{"formula": "Mo4S3Se2Te3", "sg": "Pm", "case": "under biaxial strain of +3% in the (001) plane", "xc": "GLLB-SC", "hole conductivity effective mass (directional harmonic mean) [mₑ]": 0.939}
{"formula": "TaNbO5", "sg": "Pmn21", "xc": "LDA", "hole conductivity effective mass (directional harmonic mean) [mₑ]": 2.153}
{"formula": "La3Y3TaNbO14", "sg": "P1", "case": "-1.6% biaxial strain in the (001) plane", "xc": "SCAN", "hole conductivity effective mass (directional harmonic mean) [mₑ]": 1.831}
{"formula": "AlTaO4", "sg": "C2/m", "case": "-2.25% uniaxial strain parallel to [010]", "xc": "r2SCAN", "hole conductivity effective mass (directional harmonic mean) [mₑ]": 2.623, "energy relative to the unstrained structure [meV atom⁻¹]": 6.163, "uniaxial stress (+ tensile, − compressive) [GPa]": -7.254}
{"formula": "Si2COS", "sg": "Cc", "case": "-2.4% uniaxial strain parallel to [010]", "xc": "WC", "hole conductivity effective mass (directional harmonic mean) [mₑ]": 1.152}
{"formula": "InGa3Se3S", "sg": "P3m1", "case": "shear strain of +1.5% between the [11-20] and [0001] directions", "xc": "PBE+D3(BJ)", "hole conductivity effective mass (directional harmonic mean) [mₑ]": 0.206, "energy relative to the unstrained structure [meV atom⁻¹]": 0.181, "shear stress σ_s [GPa]": 0.158}
{"formula": "Y6AlN7", "sg": "C2/m", "xc": "r2SCAN+rVV10", "hole conductivity effective mass (directional harmonic mean) [mₑ]": 0.409}
{"formula": "GaB4N5", "sg": "R3m", "xc": "r2SCAN+rVV10", "hole conductivity effective mass (directional harmonic mean) [mₑ]": 0.880}
{"formula": "defect chalcopyrite HgGa2Se4", "case": "(001)-plane biaxial strain: +2%, cell clamped out of plane", "xc": "PBEsol", "hole conductivity effective mass (directional harmonic mean) [mₑ]": 0.229, "energy relative to the unstrained structure [meV atom⁻¹]": 4.125, "mean in-plane stress (negative in compression) [GPa]": 1.380}
{"formula": "In2AlGaMg2O8", "sg": "Pm", "xc": "LDA", "remark": "doubtful", "hole conductivity effective mass (directional harmonic mean) [mₑ]": 4.810}
{"formula": "InBAl2N4", "sg": "Pm", "xc": "PBE", "hole conductivity effective mass (directional harmonic mean) [mₑ]": 0.660}
{"formula": "PbLa2ZrO6", "sg": "R32", "xc": "PBE", "hole conductivity effective mass (directional harmonic mean) [mₑ]": 2.049}
{"formula": "Al2Ga2SiO8", "sg": "C2/m", "xc": "PBEsol", "hole conductivity effective mass (directional harmonic mean) [mₑ]": 3.304}
{"formula": "CsAu3O2", "sg": "P-3m1", "xc": "PBE", "hole conductivity effective mass (directional harmonic mean) [mₑ]": 0.646}
{"formula": "CdZn2In2O6", "sg": "R3m", "xc": "PBE", "hole conductivity effective mass (directional harmonic mean) [mₑ]": 0.999}
{"formula": "WMo3Se2Te6", "sg": "P3m1", "xc": "r2SCAN", "hole conductivity effective mass (directional harmonic mean) [mₑ]": 0.679}
{"formula": "AgHgAsS3", "sg": "Cc", "xc": "PBE+D3(BJ)", "remark": "doubtful", "hole conductivity effective mass (directional harmonic mean) [mₑ]": 1.138}
{"formula": "ScCu3Se3", "sg": "R-3", "xc": "vdW-DF-cx", "hole conductivity effective mass (directional harmonic mean) [mₑ]": 0.319}
{"formula": "LuScSi2O7", "sg": "C2", "xc": "PBEsol", "hole conductivity effective mass (directional harmonic mean) [mₑ]": 3.106}
{"formula": "SnGeSi2O8", "sg": "C2", "case": "+1.6% uniaxial strain along [100], other dimensions held", "xc": "PBE+D3(BJ)", "hole conductivity effective mass (directional harmonic mean) [mₑ]": 2.852}
{"formula": "SbAlO3", "sg": "P4mm", "xc": "rev-vdW-DF2", "hole conductivity effective mass (directional harmonic mean) [mₑ]": 0.449}
{"formula": "Rb2MoO4", "sg": "C2/m", "case": "+3% uniaxial strain along [100]", "xc": "PBE", "hole conductivity effective mass (directional harmonic mean) [mₑ]": 4.345, "energy relative to the unstrained structure [meV atom⁻¹]": 1.563, "uniaxial stress (+ tensile, − compressive) [GPa]": 0.786}
{"formula": "CaZn2P2", "sg": "P-3m1", "case": "(0001)-plane biaxial strain: +2%, cell clamped out of plane", "xc": "SCAN", "hole conductivity effective mass (directional harmonic mean) [mₑ]": 0.249, "energy relative to the unstrained structure [meV atom⁻¹]": 8.748, "mean in-plane stress (negative in compression) [GPa]": 3.702}
{"formula": "ScGaAl2N4", "sg": "P3m1", "xc": "r2SCAN", "hole conductivity effective mass (directional harmonic mean) [mₑ]": 0.693}